DFT results

1. ZrTi5C6 [P-3m1], neutral Ti vacancy (site 2 of 3), 48-atom cell, from the pure elements: r²SCAN (remark: doubtful: the cell's symmetry or starting geometry may have kept it from a lower structure) defect formation enthalpy ΔHf 9.68 eV